At the BLYP level, Nb2VMo in Fm-3m, cubic (remark: without LO-TO splitting) shows a highest-frequency Γ mode without LO–TO splitting of 228 1/cm.
At the PBEsol level, Mg3ZnSi2O8 in Cm, monoclinic (remark: without LO-TO splitting) shows a highest-frequency Γ mode without LO–TO splitting of 855 1/cm.